Simulation summary

Crystal; Symmetry; System; Functional; Remark; Result
cubic lithium copper silicide (LiCu2Si); #225; -; r2SCAN-L; -; heat of formation -0.18 eV/atom
trigonal Cd3Mg3S2Se4; #156; -; r2SCAN+D3(BJ)-ATM; -; heat of formation -1.15 eV/atom
orthorhombic ordered Ga0.25Al0.75As0.75Sb0.25; #38; -; HISS; -; computed E_g 1.28 eV
KHBr2; I4/mcm; -; PET-MAD-S 1.6 (machine-learned potential); -; heat of formation -1.24 eV/atom
Fe3GaSi2; P6/mmm; +0.8% biaxial strain in the (0001) plane; LDA; -; net spin moment 0.00 μB per atom
trigonal lanthanum yttrium copper germanide (LaYCu2Ge2); #164; -; GGA-PBEsol; -; heat of formation -0.72 eV/atom
Na2CuPS4; I-4; -; GGA-PBEsol; -; heat of formation -0.70 eV/atom
orthorhombic Ta2CuRuNi2Ga2; #21; -; HISS; without LO-TO splitting; highest Γ-point phonon frequency 253 cm⁻¹
monoclinic ordered CdBr1.5Cl1.5; #5; at 1.5 GPa; PET-OMAD-S (machine-learned potential); -; mean atomic volume 27.2 A^3/atom
tetragonal ordered CdS0.25Se0.75; #115; -; r²SCAN; -; mean atomic volume 27.9 A^3/atom
Cu5Sn; R32; -; r²SCAN; -; lowest zone-center optical phonon frequency (negative if imaginary) 78.76 cm⁻¹
tetragonal intermetallic V4MoAl; #123; at 2 GPa; r²SCAN; -; change in cell volume -1.044 %